DFT results

| Crystal | Symmetry | System | Method | Remark | Result |
|---|---|---|---|---|---|
| ZrSiO₄ (zirconium(IV) silicate) | I4₁/amd, No. 141 | F(O)–Hᵢ, lowest formation energy configuration for each q | r²SCAN | the supercell may bias an open shell's anisotropy; not checked against measurements | minimum eigenvalue of the elastic dipole tensor P(q = -1), electron chemical potential at the VBM (positive for a defect that expands the host) 4.4 eV; intermediate principal value of the elastic dipole tensor (positive = expansive) for charge state -1, Fermi level at the VBM 6.6 eV; P1 in the -1 charge state for EF = Ev (elastic dipole principal values ordered P1 ≥ P2 ≥ P3, positive for dilatation of the crystal) 14.7 eV |
| argutite (germanium(IV) oxide) | - | Al(Ge) center, lowest formation energy configuration for each q | HSE | the supercell may bias an open shell's anisotropy; not checked against measurements | minimum principal component of the elastic dipole tensor for q = 0 (positive = expansive) -1.0 eV; second-largest principal component of the elastic dipole tensor for charge state 0 (positive if the defect expands the lattice) 0.5 eV; largest eigenvalue of the defect force-dipole tensor at charge 0 (positive when the defect expands the lattice) 3.5 eV |
| HfO2 | Pca21 | F on O's site next to F on O's site, in its lowest form at each charge | HSE | not checked against measurements | minimum principal component of the elastic dipole tensor for q = 0 (positive = expansive) -0.8 eV; second-largest principal component of the elastic dipole tensor for charge state 0 (positive if the defect expands the lattice) 3.0 eV; largest eigenvalue of the defect force-dipole tensor at charge 0 (positive when the defect expands the lattice) 7.1 eV |
| GaN (gallium mononitride) | - | Nᵢ center, lowest formation energy configuration for each q | HSE | not checked against measurements | minimum principal component of the elastic dipole tensor for q = 0 (positive = expansive) 10.4 eV; second-largest principal component of the elastic dipole tensor for charge state 0 (positive if the defect expands the lattice) 12.0 eV; largest eigenvalue of the defect force-dipole tensor at charge 0 (positive when the defect expands the lattice) 22.5 eV |
| corundum (aluminum(III) oxide) | - | V(O)–V(O), lowest formation energy configuration for each q | DD-r2SCAN | the supercell may bias an open shell's anisotropy; not checked against measurements | minimum eigenvalue of the elastic dipole tensor P(q = +1), electron chemical potential at the VBM (positive for a defect that expands the host) -5.5 eV; intermediate principal value of the elastic dipole tensor (positive = expansive) for charge state +1, Fermi level at the VBM -2.0 eV; P1 in the +1 charge state for EF = Ev (elastic dipole principal values ordered P1 ≥ P2 ≥ P3, positive for dilatation of the crystal) 6.6 eV |
| α-quartz silicon(IV) oxide | - | Cᵢ center, lowest formation energy configuration for each q | r²SCAN | not checked against measurements | minimum eigenvalue of the elastic dipole tensor P(q = -2), electron chemical potential at the VBM (positive for a defect that expands the host) -7.0 eV; intermediate principal value of the elastic dipole tensor (positive = expansive) for charge state -2, Fermi level at the VBM 4.9 eV; P1 in the -2 charge state for EF = Ev (elastic dipole principal values ordered P1 ≥ P2 ≥ P3, positive for dilatation of the crystal) 8.0 eV |
| monoclinic ZrO2 | P21/c | Fe on Zr's site, in its lowest form at each charge | DD-r2SCAN | the spin is unsure; the supercell may bias an open shell's anisotropy; not checked against measurements | minimum principal component of the elastic dipole tensor for q = 0 (positive = expansive) -12.0 eV; second-largest principal component of the elastic dipole tensor for charge state 0 (positive if the defect expands the lattice) -3.7 eV; largest eigenvalue of the defect force-dipole tensor at charge 0 (positive when the defect expands the lattice) 0.6 eV |
| InGaZnO₄ (indium gallium zinc oxide) | P2/m, No. 10 | Hᵢ–Oᵢ, cation-ordered structure, lowest-energy configuration for each charge state | DD-r2SCAN | the pair may not be bound; the supercell may bias an open shell's anisotropy; not checked against measurements | minimum eigenvalue of the elastic dipole tensor P(q = +2), electron chemical potential at the VBM (positive for a defect that expands the host) 11.0 eV; intermediate principal value of the elastic dipole tensor (positive = expansive) for charge state +2, Fermi level at the VBM 15.1 eV; P1 in the +2 charge state for EF = Ev (elastic dipole principal values ordered P1 ≥ P2 ≥ P3, positive for dilatation of the crystal) 38.5 eV |
| 4H-carborundum | - | B(Si)–Oᵢ, lowest formation energy configuration for each q | DD-r2SCAN | not checked against measurements | minimum principal component of the elastic dipole tensor for q = 0 (positive = expansive) -3.5 eV; second-largest principal component of the elastic dipole tensor for charge state 0 (positive if the defect expands the lattice) 8.8 eV; largest eigenvalue of the defect force-dipole tensor at charge 0 (positive when the defect expands the lattice) 19.8 eV |
| AlN (aluminium nitride) | - | Zr(Al)–Hᵢ, lowest formation energy configuration for each q | r²SCAN | the pair may not be bound; not checked against measurements | minimum eigenvalue of the elastic dipole tensor P(q = +2), electron chemical potential at the VBM (positive for a defect that expands the host) 9.6 eV; intermediate principal value of the elastic dipole tensor (positive = expansive) for charge state +2, Fermi level at the VBM 10.0 eV; P1 in the +2 charge state for EF = Ev (elastic dipole principal values ordered P1 ≥ P2 ≥ P3, positive for dilatation of the crystal) 22.4 eV |
| ordered Hf₀.₅Zr₀.₅O₂ | Pc, No. 7 | F(O)–Ga(Hf), ordered alloy, lowest-energy configuration for each charge state | HSE | not checked against measurements | minimum principal component of the elastic dipole tensor for q = 0 (positive = expansive) -5.2 eV; second-largest principal component of the elastic dipole tensor for charge state 0 (positive if the defect expands the lattice) -2.5 eV; largest eigenvalue of the defect force-dipole tensor at charge 0 (positive when the defect expands the lattice) 4.8 eV |
| C (carbon) | Fd3̄m, No. 227 | Arᵢ center, ground-state configuration along the migration path | HSE | the same calculation in r2SCAN missed its lab check | minimum principal component of the elastic dipole tensor for q = 0 (positive = expansive) 19.8 eV; second-largest principal component of the elastic dipole tensor for charge state 0 (positive if the defect expands the lattice) 66.2 eV; largest eigenvalue of the defect force-dipole tensor at charge 0 (positive when the defect expands the lattice) 69.4 eV |
| W | Im-3m | interstitial B, in the lowest form on its migration path | GGA-PBEsol | this method missed its lab check | lowest eigenvalue of the elastic dipole tensor (positive for lattice expansion) 12.5 eV; intermediate eigenvalue of the elastic dipole tensor (positive for lattice expansion) 12.5 eV; highest principal component of the elastic dipole tensor, P_max (positive for expansion of the host) 32.0 eV |
| beta-trisilicon tetranitride | - | B(Si)–O(N), lowest formation energy configuration for each q | HSE | not checked against measurements | minimum principal component of the elastic dipole tensor for q = 0 (positive = expansive) -14.3 eV; second-largest principal component of the elastic dipole tensor for charge state 0 (positive if the defect expands the lattice) -8.9 eV; largest eigenvalue of the defect force-dipole tensor at charge 0 (positive when the defect expands the lattice) 1.7 eV |
| sinoite (disilicon dinitride oxide) | - | O(N)–V(N), lowest formation energy configuration for each q | HSE | not checked against measurements | minimum principal component of the elastic dipole tensor for q = 0 (positive = expansive) -20.5 eV; second-largest principal component of the elastic dipole tensor for charge state 0 (positive if the defect expands the lattice) 0.6 eV; largest eigenvalue of the defect force-dipole tensor at charge 0 (positive when the defect expands the lattice) 12.7 eV |
| MgO (magnesium monoxide) | - | Ti(Mg) center, lowest formation energy configuration for each q | r²SCAN | the supercell may bias an open shell's anisotropy; not checked against measurements | minimum eigenvalue of the elastic dipole tensor P(q = +1), electron chemical potential at the VBM (positive for a defect that expands the host) 1.1 eV; intermediate principal value of the elastic dipole tensor (positive = expansive) for charge state +1, Fermi level at the VBM 3.1 eV; P1 in the +1 charge state for EF = Ev (elastic dipole principal values ordered P1 ≥ P2 ≥ P3, positive for dilatation of the crystal) 3.1 eV |
| zinc-blende Si₀.₅Ge₀.₅ | F4̄3m, No. 216 | Pt(Si) center, ordered alloy, lowest-energy configuration for each charge state | r²SCAN | not checked against measurements | minimum eigenvalue of the elastic dipole tensor P(q = +1), electron chemical potential at the VBM (positive for a defect that expands the host) -2.2 eV; intermediate principal value of the elastic dipole tensor (positive = expansive) for charge state +1, Fermi level at the VBM -1.4 eV; P1 in the +1 charge state for EF = Ev (elastic dipole principal values ordered P1 ≥ P2 ≥ P3, positive for dilatation of the crystal) 6.2 eV |
| diamond cubic Si | Fd-3m | interstitial Ni, in its lowest form at each charge | HSE | - | minimum principal component of the elastic dipole tensor for q = 0 (positive = expansive) 2.3 eV; second-largest principal component of the elastic dipole tensor for charge state 0 (positive if the defect expands the lattice) 2.3 eV; largest eigenvalue of the defect force-dipole tensor at charge 0 (positive when the defect expands the lattice) 4.1 eV |
| BN (boron nitride) | F4̄3m, No. 216 | Wᵢ center, ground-state configuration along the migration path | GGA-PBEsol | a rival form or path lies close; not checked against measurements | minimum eigenvalue of the elastic dipole tensor P(q = +2), electron chemical potential at the VBM (positive for a defect that expands the host) 26.4 eV; intermediate principal value of the elastic dipole tensor (positive = expansive) for charge state +2, Fermi level at the VBM 41.9 eV; P1 in the +2 charge state for EF = Ev (elastic dipole principal values ordered P1 ≥ P2 ≥ P3, positive for dilatation of the crystal) 114.2 eV |
| c-diindium trioxide | - | Fᵢ center, lowest formation energy configuration for each q | HSE | the same atoms are lower as another defect; the supercell may bias an open shell's anisotropy; not checked against measurements | minimum eigenvalue of the elastic dipole tensor P(q = +1), electron chemical potential at the VBM (positive for a defect that expands the host) 5.1 eV; intermediate principal value of the elastic dipole tensor (positive = expansive) for charge state +1, Fermi level at the VBM 10.8 eV; P1 in the +1 charge state for EF = Ev (elastic dipole principal values ordered P1 ≥ P2 ≥ P3, positive for dilatation of the crystal) 15.1 eV |
| anatase TiO2 | I41/amd | Ge on Ti's site, in its lowest form at each charge | DD-r2SCAN | not checked against measurements | minimum principal component of the elastic dipole tensor for q = 0 (positive = expansive) -4.3 eV; second-largest principal component of the elastic dipole tensor for charge state 0 (positive if the defect expands the lattice) -4.3 eV; largest eigenvalue of the defect force-dipole tensor at charge 0 (positive when the defect expands the lattice) -2.9 eV |
| alpha-cobalt metal | - | Cd(Co) center | GGA-PBEsol | the same calculation in RPBE missed its lab check | lowest eigenvalue of the elastic dipole tensor (positive for lattice expansion) 11.7 eV; intermediate eigenvalue of the elastic dipole tensor (positive for lattice expansion) 11.7 eV; highest principal component of the elastic dipole tensor, P_max (positive for expansion of the host) 12.2 eV |
| cubic BAs | F-43m | vacancy of B, in its lowest form at each charge | HSE | not checked against measurements | minimum eigenvalue of the elastic dipole tensor P(q = -2), electron chemical potential at the VBM (positive for a defect that expands the host) -8.9 eV; intermediate principal value of the elastic dipole tensor (positive = expansive) for charge state -2, Fermi level at the VBM 1.5 eV; P1 in the -2 charge state for EF = Ev (elastic dipole principal values ordered P1 ≥ P2 ≥ P3, positive for dilatation of the crystal) 2.5 eV |
| Al (aluminium) | - | Nb(Al)–V(Al), ground-state configuration along the migration path | RPBE | the same calculation in PBEsol missed its lab check | lowest eigenvalue of the elastic dipole tensor (positive for lattice expansion) -3.6 eV; intermediate eigenvalue of the elastic dipole tensor (positive for lattice expansion) -2.2 eV; highest principal component of the elastic dipole tensor, P_max (positive for expansion of the host) -2.2 eV |
| hexagonal lanthanum sesquioxide | P3̄m1, No. 164 | N(O)–N(O), lowest formation energy configuration for each q | r²SCAN | the supercell may bias an open shell's anisotropy; not checked against measurements | minimum eigenvalue of the elastic dipole tensor P(q = +3), electron chemical potential at the VBM (positive for a defect that expands the host) 4.0 eV; intermediate principal value of the elastic dipole tensor (positive = expansive) for charge state +3, Fermi level at the VBM 4.6 eV; P1 in the +3 charge state for EF = Ev (elastic dipole principal values ordered P1 ≥ P2 ≥ P3, positive for dilatation of the crystal) 16.9 eV |
| monoclinic gallium sesquioxide | - | Sr(Ga) center, lowest formation energy configuration for each q | r²SCAN | not checked against measurements | minimum eigenvalue of the elastic dipole tensor P(q = -1), electron chemical potential at the VBM (positive for a defect that expands the host) 17.4 eV; intermediate principal value of the elastic dipole tensor (positive = expansive) for charge state -1, Fermi level at the VBM 19.8 eV; P1 in the -1 charge state for EF = Ev (elastic dipole principal values ordered P1 ≥ P2 ≥ P3, positive for dilatation of the crystal) 24.4 eV |
| cubic yttrium sesquioxide | Ia3̄, No. 206 | N(O)–V(O), lowest formation energy configuration for each q | r²SCAN | the supercell may bias an open shell's anisotropy; not checked against measurements | minimum principal component of the elastic dipole tensor for q = 0 (positive = expansive) 1.5 eV; second-largest principal component of the elastic dipole tensor for charge state 0 (positive if the defect expands the lattice) 2.8 eV; largest eigenvalue of the defect force-dipole tensor at charge 0 (positive when the defect expands the lattice) 5.9 eV |
| zinc-blende InP | F-43m | vacancy of P next to interstitial H, in its lowest form at each charge | DD-r2SCAN | - | minimum eigenvalue of the elastic dipole tensor P(q = +2), electron chemical potential at the VBM (positive for a defect that expands the host) 4.7 eV; intermediate principal value of the elastic dipole tensor (positive = expansive) for charge state +2, Fermi level at the VBM 5.9 eV; P1 in the +2 charge state for EF = Ev (elastic dipole principal values ordered P1 ≥ P2 ≥ P3, positive for dilatation of the crystal) 5.9 eV |
| Nb | Im-3m | interstitial B, in the lowest form on its migration path | GGA-PBEsol | this method missed its lab check | lowest eigenvalue of the elastic dipole tensor (positive for lattice expansion) 9.6 eV; intermediate eigenvalue of the elastic dipole tensor (positive for lattice expansion) 9.6 eV; highest principal component of the elastic dipole tensor, P_max (positive for expansion of the host) 17.6 eV |
| B31 nickel monosilicide | - | Ga(Ni) center | r²SCAN | not checked against measurements | lowest eigenvalue of the elastic dipole tensor (positive for lattice expansion) 5.8 eV; intermediate eigenvalue of the elastic dipole tensor (positive for lattice expansion) 9.7 eV; highest principal component of the elastic dipole tensor, P_max (positive for expansion of the host) 12.3 eV |
| Ru (elemental ruthenium) | - | Ga(Ru) center | r²SCAN | the same calculation in PBEsol missed its lab check | lowest eigenvalue of the elastic dipole tensor (positive for lattice expansion) 0.7 eV; intermediate eigenvalue of the elastic dipole tensor (positive for lattice expansion) 0.7 eV; highest principal component of the elastic dipole tensor, P_max (positive for expansion of the host) 4.1 eV |